{"compound": "YSb3Se6", "space_group": "Pmn21", "method": "r²SCAN", "ΔH_f [eV/atom]": -0.74}
{"compound": "VTcSi", "space_group": "P-62m, hexagonal", "method": "r²SCAN", "atomic volume [A^3/atom]": 13.4}
{"compound": "Al2VO5", "space_group": "C2/c, monoclinic", "method": "derived from displacements and Berry phases for the dielectric response (r2SCAN)", "lowest polar phonon frequency [cm-1]": 198}
{"compound": "Ni3Zn", "space_group": "Pm-3m", "method": "r²SCAN", "mean linear thermal expansion coefficient at 300 K within the full quasi-harmonic approximation (r2SCAN) [ppm/K]": 13.2, "absolute ratio of negative- to positive-Grüneisen mode contributions to thermal expansion at 300 K, calculated with r²SCAN [%]": 0.00, "E·⟨α_L⟩² (⟨α_L⟩ from r2SCAN at T = 300 K) [J/(m³ K²)]": 31.0}
{"compound": "RaPrCuS3", "space_group": "Pnma, orthorhombic", "method": "HSE06", "remark": "4f levels left out", "theoretical E_g [eV]": 1.82}
{"compound": "TiHg2", "space_group": "P6/mmm, hexagonal", "system": "start: r²SCAN", "method": "G0W0 from r2SCAN", "inelastic lifetime τ of 2 eV electrons in the G0W0 approximation [fs]": 2.2, "G0W0 electron inelastic mean free path at 2 eV [nm]": 0.6, "quasihole lifetime at 2 eV from one-shot GW [fs]": 3.4, "hole λ_inel (2 eV, G₀W₀) [nm]": 2.3, "G0W0 electron inelastic mean free path at 5 eV [nm]": 0.8}
{"compound": "PbBi2Te2Se2", "space_group": "Pnma, orthorhombic", "method": "HSE06+D3", "atomic volume [A^3/atom]": 28.9}
{"compound": "MoTc6C", "space_group": "P3m1", "method": "r²SCAN", "D_calc [g cm⁻³]": 10.81, "formation energy with respect to competing phases [meV/atom]": 68, "cohesive energy per atom [eV/atom]": 6.32, "Fermi-level density of states [per eV per atom]": 0.81}